[MS1] orthorhombic RbHS (rubidium hydrosulfide) (Cmcm), (100) slab, 12.2 Å thick: ionization potential = 4.5 eV
[r2SCAN] rhombohedral KIrS₂(112̄0) (R3m), 9.2 Å thick: ionization potential = 3.5 eV
[PBEsol] monoclinic ScBi₃Se₆(010) (P2₁/m), 6.0 Å thick: ionization potential = 5.1 eV
[r2SCAN] orthorhombic In₂Ga₃AsSb₄(100) (Imm2), 6.6 Å thick: ionization potential = 4.7 eV
[HISS] monoclinic WAlO₄(010) (P2₁/c), 9.0 Å thick: ionization potential = 5.5 eV
[N12] LiBa2AgP2 (P-6m2), (11-20) surface, 8.9 Å film: ionization potential = 2.8 eV
[PBEsol] KRhF₆, (112̄0) slab, thickness ~8 Å, Br replacing the outermost F atoms: ionization potential = 5.9 eV
[LDA] gray arsenic (R3̄m), 2D form, layer number N = 1: ionization potential = 5.5 eV
[PBEsol] monoclinic CdZn₂Se₃(010) (Cc), 12.3 Å thick: ionization potential = 5.6 eV
[sX-LDA] ordered Cs₀.₆Rb₀.₄I, (100) slab, t_film ≈ 8 Å, surface ∥ parent {211}_cubic, outermost Cs → Na: ionization potential = 6.4 eV
[r2SCAN] Sn₃S₄Se₂, neutral antisite Se on the Sn sublattice (Se_Sn) (next to 5 S and 1 Se) in a sheet, supercell size: 27 atoms: ionization potential = 6.5 eV
[mBEEF] orthorhombic BiRhO₃(001) (Pnma), 10.6 Å thick (remark: doubtful: the cells may differ in a second way, such as a distortion that only some of them made, so their differences needn't come from the stated change): ionization potential = 5.0 eV
[rVV10] monoclinic LiTlCl₄ (C2/m), 2D form, 3-layer: ionization potential = 8.1 eV
[r2SCAN] monoclinic Mg₃SSe₂(010) (Cc), 6.2 Å thick: ionization potential = 6.1 eV
[PBEsol] rhombohedral AlB₃As₄(112̄0) (R3m), 8.7 Å thick: ionization potential = 5.0 eV
[HSE06] orthorhombic CaZrO3 (Pnma), (001) surface, 11.1 Å film: ionization potential = 6.9 eV